Formula, Space group, Case, Functional, Remark, Formation enthalpy [eV]
RbCd4As3, R-3m, "neutral Cd vacancy (3-fold site), 32-atom cell, from the pure elements", PBE, doubtful: it includes the strain energy of another functional's geometry, 1.58
Sr2PbO4-type Cd2SnO4, -, "neutral vacant cadmium site, 28-atom supercell, referenced to the pure elements", SevenNet-l3i5+D3(BJ) (machine-learned potential), -, 4.36
monoclinic ordered ZnS0.6Se0.2Te0.2, "Cm, no. 8", "neutral antisite tellurium on the sulfur sublattice (site 2 of 3), 30-atom supercell, referenced to the pure elements", PBE, -, 0.84
cubic MgAl2, "Fd-3m, no. 227", "neutral vacant aluminum site, 48-atom supercell, Mg-rich conditions", PBEsol, -, 0.68
paraelectric SbSI, -, "neutral vacant antimony site, 24-atom supercell, referenced to the pure elements", rev-vdW-DF2, -, 2.65
Sc2InN3, Immm, "neutral Sc-on-In antisite, 30-atom cell, from the pure elements", PET-OMat-S (machine-learned potential), -, -4.66
C4Si, R-3m, "neutral C vacancy (site 4 of 4), 70-atom cell, C-rich", r²SCAN+rVV10, -, 4.08
rhombohedral TlGaGe2Te2, "R3m, no. 160", "neutral vacant gallium site, 24-atom supercell, referenced to the pure elements", PBE+D3(BJ), -, 1.92
BaAl2B2O7, R32, "neutral O vacancy (2-fold site), 48-atom cell, from the pure elements", vdW-DF-cx, doubtful: it includes the strain energy of another functional's geometry, 5.16
rhombohedral ordered Sn0.375Ge0.625, "R3m, no. 160", "neutral vacant tin site (site 1 of 3), 32-atom supercell, Ge-rich conditions", LDA, doubtful: it includes the strain energy of another functional's geometry, 2.53
Cd4S3Se, P3m1, "neutral H interstitial, 32-atom cell, from the pure elements", PBE, doubtful: it includes the strain energy of another functional's geometry, 2.12
beta-BaFe2S4, I4/m, "neutral Ba vacancy, 28-atom cell, from the pure elements", SCAN, doubtful: it includes the strain energy of another functional's geometry, 7.06
rhombohedral CoNiSi4, "R-3m, no. 166", "neutral vacant silicon site (4-fold site), 24-atom supercell, referenced to the pure elements", PBEsol, -, 2.29
3C-SiC, "F-43m, no. 216", "neutral vacant silicon site, 54-atom supercell, C-rich conditions", PBE, doubtful: it includes the strain energy of another functional's geometry, 6.77
trigonal HfZrCN, "P3m1, no. 156", "neutral vacant nitrogen site, 36-atom supercell, referenced to the pure elements", PET-OMat-S (machine-learned potential), -, 2.74
rhombohedral BeGePAs, "R3m, no. 160", "neutral antisite arsenic on the germanium sublattice, 28-atom supercell, referenced to the pure elements", LDA, doubtful: it includes the strain energy of another functional's geometry, 1.02